Calculated properties

* A15 Mo<sub>3</sub>Ge, Mg in dilute solid solution: DFT (r2SCAN) (remark: it replaces Ge; with a chemical potential of -0.62 eV for the replaced atom) heat of solution from its element 0.64 eV
* CaF2-type NiSi<sub>2</sub>, Ga in dilute solid solution: DFT (r2SCAN) (remark: it replaces Si; with a chemical potential of -0.1 eV for the replaced atom) heat of solution from its element -0.45 eV
* MoP (P-6m2), dilute Al solute: DFT (r2SCAN) (remark: it replaces P; with a chemical potential of -1.42 eV for the replaced atom) heat of solution from its element 0.37 eV
* V<sub>2</sub>AlC MAX phase (P6<sub>3</sub>/mmc, No. 194), dilute point defect O<sub>C</sub>: DFT (r2SCAN) (remark: with a chemical potential of -1.49 eV for the replaced atom) heat of solution from its element -3.54 eV
* hexagonal La<sub>3</sub>Ni<sub>13</sub>B<sub>2</sub> (P6/mmm, No. 191), Ca in dilute solid solution: DFT (r2SCAN) (remark: it replaces La; with a chemical potential of -1.03 eV for the replaced atom) heat of solution from its element -0.96 eV
* monoclinic Sc<sub>5</sub>S<sub>6</sub> (C2/m, No. 12), Ga in dilute solid solution: DFT (r2SCAN) (remark: it replaces S; with a chemical potential of -3.11 eV for the replaced atom) heat of solution from its element 0.86 eV
* tetragonal Pd<sub>4</sub>S (P-42<sub>1</sub>c, No. 114), Al in dilute solid solution: DFT (r2SCAN) (remark: it replaces S; with a chemical potential of -1.09 eV for the replaced atom) heat of solution from its element -1.73 eV
* Y4C5 (Pbam), dilute P solute: DFT (r2SCAN) (remark: it replaces C; with a chemical potential of -0.58 eV for the replaced atom) heat of solution from its element -2.52 eV
* WC-type NbN, Rh in dilute solid solution: DFT (r2SCAN) (remark: it replaces Nb; with a chemical potential of -1.63 eV for the replaced atom) heat of solution from its element 2.38 eV
* NiAs-type AuSn, Mn in dilute solid solution: DFT (r2SCAN) (remark: it replaces Sn; with a chemical potential of -0.26 eV for the replaced atom) heat of solution from its element -0.20 eV
* hexagonal WN (P-6m2, No. 187), dilute vanadium replacing W: DFT (r2SCAN) (remark: with a chemical potential of 0.0 eV for the replaced atom) heat of solution from its element -2.89 eV
* hexagonal close-packed Ti, Mn in dilute solid solution: DFT (r2SCAN) (remark: it replaces Ti) heat of solution from its element 0.07 eV, heat of solution at saturation 0.32 eV, change of volume -2.7 Å³ per solute atom, solute moment 3.7 μB
* 1T-TiSe<sub>2</sub>, Zn in dilute solid solution: r2SCAN+rVV10 (remark: it replaces Ti; with a chemical potential of -3.91 eV for the replaced atom) heat of solution from its element -0.13 eV
* cubic ordered W<sub>0.875</sub>Mo<sub>0.125</sub> (Im-3m, No. 229), Zn in dilute solid solution: DFT (r2SCAN) (remark: it replaces W; with a chemical potential of 0.0 eV for the replaced atom) heat of solution from its element 0.98 eV
* cubic Fe<sub>2</sub>CoGe (F-43m, No. 216), S in dilute solid solution: DFT (r2SCAN) (remark: it replaces Ge; with a chemical potential of -0.03 eV for the replaced atom) heat of solution from its element 1.01 eV
* orthorhombic CaMg<sub>2</sub>Au (Cmcm, No. 63), Si in dilute solid solution: DFT (r2SCAN) (remark: it replaces Au; with a chemical potential of -1.71 eV for the replaced atom) heat of solution from its element -0.74 eV